We ran DFT-PBE on ordered CdSn$_{0.5}$Si$_{0.5}$O$_{3}$ [R3, #146] and found that its E$_{form}$ is -1.60 eV per atom.
We ran DFT-PBEsol on MoV$_{2}$TiO$_{8}$ [P-1, #2] and found that its E$_{form}$ is -2.46 eV per atom.
We ran PET-OMat-S (machine-learned potential) on ordered TiTa$_{0.5}$Nb$_{0.5}$SiGe [Pmm2, #25] and found that its E$_{form}$ is -0.37 eV per atom.
We ran r2SCAN+rVV10 on a two-dimensional crystal of PtTiSe$_{2}$Te$_{2}$ [Pm, #6] (1 layer) (remark: doubtful: it includes the strain energy of another functional's geometry) and found that its E$_{form}$ is -0.61 eV per atom.